First-principles data

monoclinic ordered Mg₀.₅Cd₀.₅Co₄B₄ [P2/c] was studied in DFT (r2SCAN), where its bulk modulus K equals 185 GPa.
Within r2SCAN+U, SrMgVO5 [P212121] is found to have a bulk modulus K of 66 GPa.
Within r2SCAN+rVV10, tetragonal Se₂Zr₃ [I4/mmm] is found to have a bulk modulus K of 71 GPa.
hexagonal AsC₄HfNb₂Ti₂ [P6₃/mmc] was studied in DFT (PBEsol), where its bulk modulus K equals 244 GPa.
trigonal O₆PtTi₂ [P-31m] was studied in DFT (r2SCAN), where its bulk modulus K equals 242 GPa.
rhombohedral Ca₆Mg₂Sb₂Te₅ [R-3m] was studied in r2SCAN+rVV10, where its bulk modulus K equals 42 GPa.
GdSnI8O23Cl [P1] was studied in r2SCAN+rVV10, where its bulk modulus K equals 35 GPa.
Within r2SCAN+U+rVV10, rhombohedral As₂F₁₂Mn [R-3] is found to have a bulk modulus K of 22 GPa.
Within DFT (r2SCAN), monoclinic B₂MoTa [P2₁/m] is found to have a bulk modulus K of 310 GPa.
La2SnBi [Cmcm] was studied in r2SCAN+rVV10, where its bulk modulus K equals 55 GPa.
Within r2SCAN+U, Li2PbW2TeO12 [P2/c] is found to have a bulk modulus K of 100 GPa.
hexagonal In₅IrLa₃ [P-62m] was studied in DFT (r2SCAN), where its bulk modulus K equals 65 GPa.
monoclinic Pd₅Sb [C2/m] was studied in DFT (r2SCAN), where its bulk modulus K equals 153 GPa.
Within DFT (r2SCAN), RuOF2 [C2/c] is found to have a bulk modulus K of 42 GPa.
cubic BaO₃Sn was studied in DFT (r2SCAN), where its bulk modulus K equals 159 GPa. Experiment gives it a bulk modulus of 146 GPa (cubic, ceramic).
MgS2O7 [P1] was studied in DFT (r2SCAN), where its bulk modulus K equals 40 GPa.